DFT-HSE06 predicts that CuGaTeSe (space group Cc) (remark: doubtful: it includes the strain energy of another functional's geometry) has an energy relative to the composition-weighted average of CuGaSe2 and CuGaTe2 in their I-42d forms of 13.53 meV per atom.